amorphous InGaZnO4 (cooled at 270 K/ps), O atom (bonded to 1 In and 2 Ga; 2.94 Å from the defect) at an O vacancy holding one H (charge -1; as H on metal; the missing O was bonded to 2 In, 1 Ga and 1 Zn; nearest metals Zn at 1.8 Å, In at 1.8 Å, Ga at 1.9 Å, In at 2.7 Å and Ga at 3.3 Å); LAK on r2SCAN geometries (remark: such values missed their lab check; a learned potential made the glass; it may ionize in a larger cell; metals trap two of the electrons, and in HSE06 such forms are almost never as stable as charge +1; includes a lasting rearrangement of the glass); nuclear quadrupole coupling constant C_Q of ¹⁷O 5.62 MHz
amorphous SiO2 with 4.1 OH per nm², etch step (*O)SiF3 + HF(g) → *OH + SiF4(g) (HF breaking the last Si-O back bond; once the site has reacted with 2 HF), at a site where one Si atom starts bonded to F at 1.57, F at 1.57, F at 1.57, O at 1.59 Å, 1.45 nm² cell; r2SCAN+rVV10 (remark: one patch of a glass that a learned potential made; one site of one small amorphous model; the surface is metastable, as it has a lower form); zero-point vibrational energy correction to the barrier from the adsorbed state -0.07 eV; ZPVE correction to the saddle-point energy relative to isolated reactants 0.01 eV; zero-point vibrational energy correction to the adsorption energy before reaction 0.08 eV; reaction ZPE change, ΔZPE_rxn (separated products minus separated reactants) 0.07 eV